DFT results

DFT (r2SCAN) gives Fr3CsH4O4 in P1 a me* of 0.31 m₀.
DFT (PBEsol) gives Al2PSb in I-42d a formation energy per atom of -0.32 eV/atom.
rVV10 predicts that MgPbSe2(100) surface in C2/m (slab thickness = 4.0 Å) (remark: doubtful: it includes the strain energy of another functional's geometry) has a surface energy γ of 0.44 J m-2.
PET-MAD-S 1.6 (machine-learned potential) predicts that neutral antisite palladium on the zirconium sublattice (PdZr) (13-fold site) in Zr4PdAg in P4/mmm (24-atom cell, chemical potentials of the pure elements) has a ΔEf of 0.18 eV.
DFT (PBEsol) predicts that a neutral vacant manganese site (VMn) in YMn2Ga2C in P4/mmm (24-atom simulation cell) (remark: doubtful) has a N(E) within ~0.4 eV of EF of 0.592 states/eV per atom, a spin polarisation near the Fermi level of -16.39 %, a net μ_spin per cell of 4.465 μ_B and a largest local spin magnetic moment μ_spin of 1.608 μ_B.
hybrid DFT (HSE06) gives a substitutional carbon impurity at the nitrogen site (CN) in ZnAlNO in Pca21 (1/8 substitution) a substitution energy of 4.70 eV.
hybrid DFT (HSE06) predicts that a (001) film of LaIrGe2 (about 9 Å thick, with Cu for the outermost Ir) has a work function Φ of 3.91 eV.
MACE-MPA-0 (machine-learned potential) predicts that Ni6Ga8Al in R-3 has a Hill shear modulus of 67.38 GPa, a Young's modulus (Voigt–Reuss–Hill average) of 171.5 GPa, an elastic modulus C11 of 206.6 GPa, an elastic modulus C12 of 79.99 GPa, an elastic modulus C13 of 70.86 GPa and an elastic modulus C33 of 283.6 GPa.
optPBE-vdW predicts that V4AuAsN2(11-20) surface in P-6m2 (slab thickness = 7.5 Å) has a N(E) within ~0.2 eV of EF of 0.773 states/eV per atom.
hybrid DFT (HSE06) predicts that a substitutional silver impurity at the mercury site (AgHg) in MgHgO2 in R-3m (1/13 substitution) has a calculated largest energy gap near the Fermi level of 2.672 eV, a net μ_spin per cell of 1 μ_B and a largest local spin magnetic moment μ_spin of 0.303 μ_B.
r2SCAN+D4 predicts that LiSbS(100) surface in P21/m (slab thickness = 8.8 Å) has a valence band maximum below the vacuum level of 4.78 eV.
DFT (PBEsol) predicts that TaMnCoGa in F-43m has an incompressibility of 235 GPa.
SevenNet-0 (machine-learned potential) gives PdNi5(10-10) surface in P-62m (slab thickness = 11.3 Å) a surface energy γ of 2.03 J m-2.
HISS gives ZrNi5B2(100) surface in Immm (slab thickness = 8.4 Å) a N(E) within ~0.2 eV of EF of 0.258 states/eV per atom.
hybrid DFT (HSE06) predicts that In7Sn2 in P-31m has a N(E) within ~0.4 eV of EF of 0.450 states/eV per atom.
r2SCAN+rVV10 predicts that a neutral interstitial hydrogen atom (H_i) in InAl7PAs7 in Cm (32-atom simulation cell) has a calculated largest energy gap near the Fermi level of 1.251 eV and a calculated energy gap between occupied and unoccupied states of 0.000 eV.
r2SCAN+D3(BJ)-ATM predicts that K2AuAgO4 in Amm2 (remark: doubtful: it includes the strain energy of another functional's geometry) has a formation energy per atom of -0.85 eV/atom.
hybrid DFT (HSE06) gives CoNi2Ga3(110) surface in P4/mmm (slab thickness = 8.0 Å) a N(E) within ~0.2 eV of EF of 0.266 states/eV per atom.
DFT (r2SCAN) gives a neutral vacant barium site (VBa) in BaAgSi in Immm (24-atom cell, chemical potentials of the pure elements) a ΔEf of 3.16 eV.
SCAN predicts that MgBe2P2(11-20) surface in P-3m1 (slab thickness = 12.7 Å) has a conduction band minimum below the vacuum level of 3.75 eV.
hybrid DFT (HSE06) predicts that V3BC in Cmcm has a calculated energy band gap of 0.00 eV.
DFT (r2SCAN) gives KNaPdS2(010) surface in Cmc21 (slab thickness = 5.5 Å) a conduction band minimum below the vacuum level of 1.76 eV.
PET-OMAD-S (machine-learned potential) gives IrAl2 in P-62m an elastic modulus C44 of 72.62 GPa, a Poisson's ratio (Voigt–Reuss–Hill average) of 0.307, a polycrystalline longitudinal elastic wave velocity vl of 5.393 km/s, a polycrystalline shear wave velocity of 2.845 km/s and a Debye temperature ΘD from the average sound velocity of 390.0 K.
PBEsol+DMFT predicts that a substitutional oxygen impurity at the fluorine site (OF) (3-fold site) in nickel tetrafluoride in P-1 (1/28 substitution) has a largest long-lived d-shell local moment in the paramagnetic state of 1.931 μ_B and a maximum instantaneous local moment of a d shell of 1.949 μ_B.
SevenNet-0 (machine-learned potential) gives YAlNb2O8 in C2 a formation energy per atom of -2.84 eV/atom.
HSE12 predicts that V substituting for Ti in ε-Ti2N in P42/mnm (25% V) (remark: doubtful: the average over energy may be far from the value at the Fermi level itself, and can even change the other way) has a N(E) within ~0.4 eV of EF of 0.358 states/eV per atom.
OFR2 predicts that Pb substituting for Ge in Ca3GeN in Pm-3m (1 in 8) has a N(E) within ~0.4 eV of EF of 0.660 states/eV per atom.
MS-B86bl predicts that Au2Ag3 in C2/m has a calculated energy band gap of 0.00 eV.
DFT (PBEsol) predicts that a neutral vacant scandium site (VSc) in Sc6AlN7 in R-3 (28-atom cell, chemical potentials of the pure elements) has a ΔEf of 9.46 eV.
SevenNet-0 (machine-learned potential) predicts that ScB4 in P4/mbm has a volume of 9.4 Å³ per atom.
DFT (r2SCAN) gives a substitutional gadolinium impurity at the titanium site (GdTi) (3-fold site) in Ti8C5 in R-3m (1/16 substitution) a N(E) within ~0.4 eV of EF of 0.515 states/eV per atom, a spin polarisation near the Fermi level of -2.05 %, a net μ_spin per cell of 7.608 μ_B and a largest local spin magnetic moment μ_spin of 7.055 μ_B.
DFT-LDA predicts that the (100) surface of Fe2Pt3 in Fdd2 (4.6 Å film) has a work function Φ of 5.67 eV.